DFT results

Within DFT (r2SCAN), Mn3C (Pnma) is found to have an average frequency weighted by the Mn partial VDOS of 216 cm^-1 and an average frequency weighted by the C partial VDOS of 434 cm^-1. Within r2SCAN+rVV10, CdSb2 (I4122) is found to have an average frequency weighted by the Cd partial VDOS of 83 cm^-1 and an average frequency weighted by the Sb partial VDOS of 113 cm^-1. SnNa2Cs3P3 (Cmce) was studied in r2SCAN+rVV10, where its average frequency weighted by the Cs partial VDOS equals 56 cm^-1, its average frequency weighted by the Na partial VDOS equals 169 cm^-1, its average frequency weighted by the Sn partial VDOS equals 130 cm^-1 and its average frequency weighted by the P partial VDOS equals 204 cm^-1. TaK3S4 (Pnma) was studied in r2SCAN+rVV10, where its average frequency weighted by the K partial VDOS equals 107 cm^-1, its average frequency weighted by the Ta partial VDOS equals 150 cm^-1 and its average frequency weighted by the S partial VDOS equals 219 cm^-1. HgOHF (P212121) was studied in DFT (r2SCAN), where its average frequency weighted by the Hg partial VDOS equals 85 cm^-1, its average frequency weighted by the O partial VDOS equals 436 cm^-1, its average frequency weighted by the H partial VDOS equals 1632 cm^-1 and its average frequency weighted by the F partial VDOS equals 201 cm^-1. Within DFT (r2SCAN), AlF3 (P4/nmm) is found to have an average frequency weighted by the Al partial VDOS of 465 cm^-1 and an average frequency weighted by the F partial VDOS of 355 cm^-1. Within DFT (r2SCAN), CsAsF4 (P21) is found to have an average frequency weighted by the Cs partial VDOS of 57 cm^-1, an average frequency weighted by the As partial VDOS of 221 cm^-1 and an average frequency weighted by the F partial VDOS of 263 cm^-1. NdBa2SbO6 (R-3) was studied in DFT (r2SCAN), where its average frequency weighted by the Ba partial VDOS equals 93 cm^-1, its average frequency weighted by the Nd partial VDOS equals 158 cm^-1, its average frequency weighted by the Sb partial VDOS equals 246 cm^-1 and its average frequency weighted by the O partial VDOS equals 375 cm^-1. Within DFT (r2SCAN), ReNa5O6 (C2/m) is found to have an average frequency weighted by the Na partial VDOS of 220 cm^-1, an average frequency weighted by the Re partial VDOS of 195 cm^-1 and an average frequency weighted by the O partial VDOS of 441 cm^-1. PbCs2O3 (Cmcm) was studied in DFT (r2SCAN), where its average frequency weighted by the Cs partial VDOS equals 65 cm^-1, its average frequency weighted by the Pb partial VDOS equals 125 cm^-1 and its average frequency weighted by the O partial VDOS equals 312 cm^-1. Within r2SCAN+U, Na2MnSiO4 (Pc) is found to have an average frequency weighted by the Na partial VDOS of 207 cm^-1, an average frequency weighted by the Mn partial VDOS of 204 cm^-1, an average frequency weighted by the Si partial VDOS of 576 cm^-1 and an average frequency weighted by the O partial VDOS of 463 cm^-1. CuFeCr4Se8 (F-43m) was studied in DFT (r2SCAN), where its average frequency weighted by the Cu partial VDOS equals 130 cm^-1, its average frequency weighted by the Fe partial VDOS equals 195 cm^-1, its average frequency weighted by the Cr partial VDOS equals 218 cm^-1 and its average frequency weighted by the Se partial VDOS equals 158 cm^-1.